At the DFT-PBEsol level, GeN2OSi (space group P2_1, No. 4) shows an electron effective mass of 0.50 electron masses.
At the DFT (LDA) level, Y2InGaO6 (space group P-6m2) shows an electron effective mass of 0.36 electron masses.
At the DFT-PBEsol level, the lithium niobium sulfide LiNbS3 (space group C2/m, No. 12) shows an electron effective mass of 0.50 electron masses.
According to LAK, the lead tin titanium oxide Pb2SnTiO6 (space group Imm2, No. 44) has an electron effective mass of 1.44 electron masses.
At the DFT (LDA) level, the strontium hafnium titanium oxide Sr2HfTiO6 (space group I4/m, No. 87) (remark: doubtful) shows an electron effective mass of 0.76 electron masses.
According to BLYP, GeO8Si3 (space group P3m1, No. 156) has an electron effective mass of 0.59 electron masses.
At the DFT-PBEsol level, the potassium scandium zirconium oxide KScZr2O6 (space group Amm2, No. 38) shows an electron effective mass of 1.46 electron masses.
According to TPSS, the cadmium zinc oxide CdZn3O4 (space group P-43m, No. 215) has an electron effective mass of 0.07 electron masses.
At the DFT (LDA) level, O2Sc2Se (space group I4/mmm, No. 139) shows an electron effective mass of 3.17 electron masses.
According to PW91, BaCaF2Cl2 (space group P4mm) has an electron effective mass of 0.58 electron masses.
According to DFT-PBEsol, O10SbTa3 (space group Pm, No. 6) (-0.8% axial strain in the [100] direction) (remark: doubtful) has an electron effective mass of 1.22 electron masses.
At the revTPSS level, HfLaNO2 (space group Pmma, No. 51) (9 GPa) shows an electron effective mass of 0.47 electron masses.
According to rev-vdW-DF2, the tin bromide SnBr2 (space group Pnma, No. 62) (-2.4% (001) biaxial strain) has an electron effective mass of 0.54 electron masses.
According to GFN1-xTB (tight binding), MoS2Se2W (space group P3m1, No. 156) (+1% (0001) biaxial strain, out-of-plane dimension fixed) has an electron effective mass of 0.91 electron masses.
According to r2SCAN+rVV10, a sheet of SnPt2S2Te3Se (+1.2% uniaxial strain along a shortest lattice vector) has an electron effective mass of 1.12 electron masses.
According to mBJ, Al2Ga2O8Si (space group Cm, No. 8) (-0.75% (001) biaxial strain) has an electron effective mass of 0.44 electron masses.
According to rVV10, the tungsten molybdenum oxide WMo3O12 (space group Pm, No. 6) (+1.5% axial strain in the [100] direction) has an electron effective mass of 1.12 electron masses.
At the DFT-PBEsol level, GaAlN2 (space group P3m1) shows an electron effective mass of 0.23 electron masses.
According to DFT (LDA), Al2Ga6Se7Te (space group P3m1, No. 156) (-0.5% (10-10) biaxial strain) (remark: doubtful) has an electron effective mass of 0.12 electron masses.
At the PBE+rVV10L level, In4SSe3 (space group P3m1, No. 156) shows an electron effective mass of 0.09 electron masses.
At the DFT-r2SCAN level, Se3TeZn4 (space group P3m1, No. 156) shows an electron effective mass of 0.13 electron masses.
According to GLLB-SC, Be4Br3I5 (space group P1, No. 1) (-1.5% (001) biaxial strain, out-of-plane dimension fixed) has an electron effective mass of 0.86 electron masses.
According to GLLB-SC, matlockite ClFPb (-1.5% (001) biaxial strain) has an electron effective mass of 0.52 electron masses.
According to DFT-PBE, As4CdSSc4 (space group R3m, No. 160) has an electron effective mass of 3.81 electron masses.
According to SCAN, the cadmium mercury zinc telluride Cd3HgZn2Te6 (space group P3m1, No. 156) (1.5 GPa) has an electron effective mass of 0.06 electron masses.
At the DFT-PBEsol level, Cd8SSe7 (space group Pm, No. 6) shows an electron effective mass of 0.06 electron masses.
At the DFT-PBEsol level, K2MgHfO4 (space group C2/m) shows an electron effective mass of 0.75 electron masses.
At the SCAN level, the aluminum arsenide AlAs (+1.2% axial strain in the [001] direction) shows an electron effective mass of 0.32 electron masses. Experiment gives unstrained AlAs (zincblende, F-43m) an electron mass of 0.35 m_e (300 K).
At the DFT-PBE level, the strontium iodide SrI2 (space group Fm-3m, No. 225) (+3% (001) biaxial strain, out-of-plane dimension fixed) (remark: doubtful) shows an electron effective mass of 0.28 electron masses.
According to DFT-PBE, 3C-CSi (space group F-43m, No. 216) (+0.75% axial strain in the [110] direction) (remark: doubtful: the result may have an error that comes from the set-up or the analysis) has an electron effective mass of 0.30 electron masses. Measurements on unstrained CSi (zincblende, F-43m) find an electron mass of 0.31 m_e.
At the DFT-PBEsol level, the lead hafnium titanium oxide Pb2HfTiO6 (space group P4/mmm, No. 123) (4.5 GPa) (remark: doubtful) shows an electron effective mass of 0.70 electron masses.
At the DFT-PBEsol level, the cadmium indium aluminum oxide CdInAlO4 (space group R3m, No. 160) shows an electron effective mass of 0.22 electron masses.